DFT results

the decomposition of surface-bound O3 to surface-bound O2 and O on Rh(111) with 6.0 coadsorbed Cl atoms per nm² (slab cell with a surface area of 1.01 nm²) was studied in rev-vdW-DF2 (remark: the saddle has no imaginary mode on a rigid slab; the saddle is mainly another motion than the bond's breaking), where its breaking O–O bond length in the transition state equals 1.49 Å, its net adsorbate charge at the transition state from Bader analysis equals -0.77 e and its zero-point energy correction to the forward activation energy equals -0.01 eV.
Within rev-vdW-DF2, the reaction O2* → 2 O* on Si-terminated hexagonal MoSi2(10-11) (remark: it probably has a faster way to split) is found to have a breaking O–O bond length in the transition state of 1.62 Å, a TS imaginary mode frequency with a frozen slab (absolute value) of 349 cm^-1, a net adsorbate charge at the transition state from Bader analysis of -1.76 e and a zero-point energy correction to the forward activation energy of -0.03 eV.